Q: What does LAK on r2SCAN geometries give for an O atom (bonded to 2 In and 2 Zn at 2.03 to 2.44 Å) in amorphous oxide with a metal composition of In:Ga:Zn = 5:1:6 (quenched sample no. 7, free of defects) (remark: such values missed their lab check; a learned potential made the glass)?
A: The ¹⁷O quadrupole coupling C_Q (eQV_zz/h) is -2.30 MHz.

Task: estimate the HSE06 result for Si replacing Al, plus added H, near the interface of an amorphous Al2O3 layer on amorphous InGaZnO4 (z = 0.9 Å into amorphous Al2O3, with z = 0 at interface 1) (remark: one site in one model; the passivant doesn't stay bonded at the defect).
Answer: net spin moment, q = +2 0.00 Bohr magnetons

Q: What does ωB97X-D3(BJ) give for the gas-phase ligand exchange between Ta(N(CH3)2)5 and BH3 yielding TaH(N(CH3)2)4 and BH2N(CH3)2?
A: The first reactant's reacting Ta–N bond length is 2.02 Å, the Mayer bond order of the reacting Ta-N bond in the first reactant is 1.10, the atomic charge of Ta in the first reactant from Hirshfeld population analysis is 0.73 e, the reacting B-H bond distance in reactant 2 is 1.20 Å, the Mayer bond order (MBO) of the reactive B–H bond in the second reactant is 0.98 and the Hirshfeld charge on B in the second reactant is 0.18 e.

Task: estimate the PBEsol at r2SCAN's lattice result for a B–vacancy defect pair (B(Ga)–V(N)) in alpha-GaN (charge +3, Cs symmetry, local vibrational mode: the 2nd highest of 9).
Answer: ν_harm 931 cm⁻¹

Task: estimate the DD-r2SCAN result for Ni on Ti's site in tetragonal SrTiO3 (I4/mcm) (net spin 1 μB at charge -1 and 2 μB at charge -2) (remark: one charge is never the lowest (negative U); the carrier changes its orbital on the way; depends on the cell's size; may include a distortion of the host itself; from an extrapolated curve; such barriers missed their lab check, and real ones can be far lower).
Answer: height of the crossing point above the initial-state minimum in the configuration coordinate diagram, hole capture at q = -2 0.00 eV

Q: What does DD-PBE0 on HSE06 geometries give for interstitial H in zinc-blende InP (F-43m) (charge 0, spin 1/2, about C3v symmetry) (remark: this charge is never the stable one)?
A: The summed spin population Σρ(H) is 0.11 electrons, the summed spin population Σρ(In) is 0.48 electrons and the summed spin population Σρ(P) is 0.40 electrons.

Q: What does r²SCAN give for an O vacancy with added N near the HfO2/GaN(0001) interface (0.8 Å into amorphous HfO2 from interface 1 (Ga face, (0001), of GaN)) (remark: one site in one model; includes a wider rearrangement of the stack; a lower structure may be missing; not checked against measurements)?
A: The nitrogen binding energy (positive when bound, relative to the free atom) for a charge-conserving reaction at q = +2 is 3.37 eV, the energy cost of removing the bound N as a free atom with the Fermi energy at the valence band edge Ev of GaN is 3.59 eV and the energy gain on capture of a neutral N atom from vacuum (Fermi level at the centre of the GaN gap, positive if exothermic) is 5.29 eV.

Q: What does DD-r2SCAN give for C on N's site in BN (F-43m) (net spin 1 μB at charge 0 and 0 μB at charge -1) (remark: from an extrapolated curve; such barriers missed their lab check, and real ones can be far lower)?
A: The height of the crossing point above the initial-state minimum in the configuration coordinate diagram, hole capture at q = -1 is 0.18 eV and the Marcus barrier height for hole trapping at the defect with charge -1 is 0.07 eV.

Q: What does LAK on r2SCAN geometries give for an In atom (bonded to 6 O; 3.62 Å from the defect) at an O vacancy (charge +2; the missing O was bonded to 3 In; nearest metals In at 2.3 Å, In at 2.4 Å, In at 2.8 Å, In at 3.6 Å and In at 3.6 Å) in amorphous oxide with a metal composition of In:Ga:Zn = 4:1:1 (remark: such values missed their lab check, which had only other elements; a learned potential made the glass; includes a lasting rearrangement of the glass)?
A: The QCC C_Q for In-115 is 265 MHz.

Task: estimate the r2SCAN with half a core hole result for an O atom (of a hydroxyl; neighbours Ga at 2.02 Å (which has 5 O), Ga at 2.06 Å (5 O), Zn at 2.06 Å (5 O); H at 0.985 Å; 0.98 Å from the defect) at interstitial H (charge +1; as a hydroxyl; nearest metals Ga at 2.6 Å, Zn at 2.6 Å, Ga at 2.6 Å, Ga at 2.9 Å and Ga at 3.3 Å) in amorphous In-Ga-Zn oxide (In:Ga:Zn = 2:3:1) (1 eV broadening, energy scale calibrated to ZnO's measured peak) (remark: such values missed their lab check; a learned potential made the glass).
Answer: O K-edge absorption onset at a cross section of 0.25 Mb 534.22 eV, absorption-weighted mean photon energy ⟨E⟩ at the O K edge from 528 to 548 eV 540.68 eV, energy position of peak 1 of 3 in the O K-edge X-ray absorption near-edge structure 537.7 eV, energy position of oxygen K-edge XANES peak 2 of 3 539.6 eV and O K-edge XAS peak energy E_peak (3rd of 3) 543.1 eV

Q: What does r²SCAN give for interstitial He in NTa (P-62m, hexagonal) (other low-energy He position, 1 Ta + 3 N coordination, distance to nearest ideal Ta site 1.57 Å)?
A: The energy quantum of the softest of the three localised helium vibrations with the host held fixed is 51 meV, the second-lowest of the three local vibrational mode energies of He (host atoms fixed) is 121 meV and the highest vibrational mode energy ħω of He (host atoms fixed) is 179 meV.

Task: estimate the r2SCAN on HSE06 geometries result for a Be–Ge defect pair (Be(Al)–Ge(Al)) in wurtzite AlN (charge -1, spin 1/2, about Cs symmetry, nucleus: Al with 4 N at 1.89 to 1.90 Å, 5.19 Å from the atom with the most spin, mean of 2 alike) (remark: this charge is never the stable one).
Answer: quadrupole coupling constant CQ(²⁷Al) 1.87 MHz and net unpaired spin inside the atomic Voronoi polyhedron 0.005 electrons

Task: estimate the r²SCAN result for C diffusion along the Σ19 (116)[1-10] symmetric tilt grain boundary in bcc Mo (remark: this method missed its lab check).
Answer: energy penalty for substitutional occupancy by C relative to its most stable state there 1.21 eV and relative energy of interstitial C, referenced to the most stable C state there 0.00 eV

Task: estimate the CCSD(T)//ωB97X-D3(BJ) result for the gas-phase ligand exchange MoF5 + SiCl4 → MoClF4 + SiCl3F (remark: not checked against measurements).
Answer: H(products) − H(reactants) at 298 K -63.0 kJ/mol

Q: What does r2SCAN on r2SCAN+rVV10 geometries give for an O atom (bonded to C and Hf; accepting an H bond from N; one of 4 alike) of intact adsorbed Hf(OMe)4 on fully NH-covered TiN(111), with NH on the N sites that continue the bulk lattice (coverage 1.08 × 10¹⁴ cm⁻²) (remark: an idealized termination; the hole is probably overscreened in this small cell)?
A: The Bader charge on core-ionised O, counting the hole's positive charge is -0.71 e and the extra electrons in the adsorbate's Bader volumes with the core hole relative to the ground state (overestimate of charge transfer) is 0.32.

Q: What does a mean-field microkinetic model on rev-vdW-DF2 (worse than guessing on published processes) give for Rh deposition on an Rh(211) substrate by thermal ALD with sequential exposures to Rh(CH2CHCH2)(CO)2 and then H2O (doses: 10 Pa for 2 s then 100 Pa for 10 s, with 5 s purges) (remark: this model missed its lab check; every site acts as a step edge in the model; the precursor already loosens a ligand as it lands; the model has no sink for the precursor's carbon, so any that stays limits growth; no growth of Rh, with solid C favoured; that may be false, as this functional puts deposition too far uphill)?
A: The net areal density of Rh atoms added per cycle at 100 °C is 0.090 atoms/nm².